Q: What does rVV10 give for the (010) surface of AlN₆Sc₃Y₂ (space group C2/m) (9.7 Å film)?
A: The electron affinity (EA) is 2.5 eV.